DFT results

magnesium cadmium oxide MgCd$_{7}$O$_{8}$ (#8) by HSEsol -> calculated band gap 1.35 eV
HgCd3O4 (Pm-3m) by HSEsol -> net moment 0.00 μB/atom